Task: estimate the GGA-PBEsol result for a single Cu adatom on Cu(100) with Sb in a quarter of its top layer (remark: the same calculation in r2SCAN+rVV10 missed its lab check on metal adatoms; the adatom is metastable, as it's lower once it enters or rearranges the surface; the added element's arrangement is assumed).
Answer: adsorption energy from the free atom (negative if bound) -2.899 eV

Q: What does RPBE give for Pt/TiN(100) (single adatom, bare surface) (remark: the same calculation in r2SCAN+rVV10 missed its lab check on metal adatoms; the program warned about an electronic state)?
A: The adsorption energy from the free atom (negative if bound) is -3.393 eV.

Task: estimate the rev-vdW-DF2 result for a single F atom adsorbed on the pristine β-Mo₂N(001) surface (remark: not checked against measurements).
Answer: adsorption energy from the free atom (negative if bound) -5.235 eV

Task: estimate the GGA-PBEsol result for a single Ag adatom on one layer of pseudomorphic Ag on Ru(0001) (remark: the same calculation in r2SCAN+rVV10 missed its lab check on metal adatoms; the added element's arrangement is assumed).
Answer: adsorption energy from the free atom (negative if bound) -2.358 eV

Task: estimate the RPBE result for an isolated Co adatom on Co(0001) with 0.25 ML of Ti substituted into the surface layer (remark: the same calculation in r2SCAN+rVV10 missed its lab check on metal adatoms; the added element's arrangement is assumed).
Answer: adsorption energy from the free atom (negative if bound) -3.886 eV

Task: estimate the rev-vdW-DF2 result for an isolated Pt adatom on single-layer WSe₂ (remark: the same calculation in r2SCAN+rVV10 missed its lab check on metal adatoms).
Answer: adsorption energy from the free atom (negative if bound) -2.673 eV

Q: What does r2SCAN+rVV10 give for the Ru monomer on Mo(110) with a quarter of the first-layer atoms replaced by Ni (remark: this method missed its lab check on metal adatoms; the program warned about an electronic state; the added element's arrangement is assumed)?
A: The adsorption energy from the free atom (negative if bound) is -6.164 eV.

Task: estimate the r2SCAN+rVV10 result for an isolated Bi adatom on clean Ta-terminated θ-TaN(0001) (remark: this method missed its lab check on metal adatoms; the program warned about an electronic state; the slab's magnetism may be an artefact).
Answer: adsorption energy from the free atom (negative if bound) -4.677 eV